Computed values

V2TaH2 (P-6m2, no. 187) was studied in r²SCAN, where its formation energy equals -0.2 eV/atom.
Within r²SCAN, La2BaO4 (R-3m, no. 166) is found to have a formation energy of -3.4 eV/atom.
As measured, CoSO4 (Pnma) has a formation enthalpy of -867.9 kJ/mol (298 K). Within r2SCAN+U, CoSO4 (Pnma) is found to have a formation energy of -1.6 eV/atom.
Sc2SiI (P6_3/mmc, no. 194) was studied in r²SCAN, where its formation energy equals -0.9 eV/atom.
BiMn2Sr2As3 (Imm2, no. 44) was studied in r²SCAN, where its formation energy equals -0.9 eV/atom.
Within r2SCAN+U, RuTiRb4O6 (Amm2, no. 38) is found to have a formation energy of -2.0 eV/atom.
Within r²SCAN, MnB2S4 (I-4) is found to have a formation energy of -0.6 eV/atom.
CuBi2O2I3 (P4/nmm, no. 129) was studied in r2SCAN+rVV10, where its formation energy equals -0.9 eV/atom.
Within PBE, Rb3I2Cl3 (Cmcm, no. 63) is found to have a formation energy of -1.5 eV/atom.
MgNa2H4 (I4/mmm, no. 139) was studied in r2SCAN+rVV10, where its formation energy equals -0.3 eV/atom.
Experiment gives NiF2 (TiO2 type) a formation enthalpy of -651 kJ/mol. NiF2 (P-31m) was studied in r2SCAN+rVV10, where its formation energy equals -2.3 eV/atom.
HfMgTe3 (Fddd, no. 70) was studied in r2SCAN+rVV10, where its formation energy equals -0.9 eV/atom.
AuLi2O2 (C2/m, no. 12) was studied in r²SCAN, where its formation energy equals -1.3 eV/atom.
ScCoSi2 (Pnma) was studied in r²SCAN, where its formation energy equals -0.7 eV/atom.
ReSrO3 (R-3c, no. 167) was studied in r²SCAN, where its formation energy equals -2.3 eV/atom.
Sb4Te3 (R-3m, no. 166) was studied in r2SCAN+rVV10, where its formation energy equals -0.1 eV/atom.